Simulation summary

scalar-relativistic ωB97M-V run on isolated neutral Ti–Ti atom pair, lowest-energy state found, zero impact parameter, as a function of c.m. collision energy (remark: not checked against measurements) finished: minimum approach distance at an energy of 1000 eV = 0.4899 Å, minimum approach distance at an energy of 3000 eV = 0.3281 Å
scalar-relativistic r2SCAN run on pair of neutral Li and Ta atoms in vacuum, lowest-energy state found, zero impact parameter, as a function of c.m. collision energy (remark: not checked against measurements; lacks spin-orbit coupling, which matters here) finished: minimum approach distance at an energy of 1 eV = 1.793 Å, minimum approach distance at an energy of 3 eV = 1.593 Å, minimum approach distance at an energy of 10 eV = 1.253 Å, minimum approach distance at an energy of 30 eV = 1.000 Å, minimum approach distance at an energy of 100 eV = 0.740 Å
scalar-relativistic MP2 run on an isolated pair of neutral Ru and Lu atoms, lowest electronic state found, head-on collision, by centre-of-mass energy (remark: not checked against measurements; far from CCSD(T), as second order isn't enough) finished: minimum approach distance at an energy of 30 eV = 1.343 Å
scalar-relativistic PBE0 run on an isolated pair of neutral Ca and Ba atoms, lowest electronic state found, head-on collision, by centre-of-mass energy (remark: not checked against measurements) finished: minimum approach distance at an energy of 3000 eV = 0.4218 Å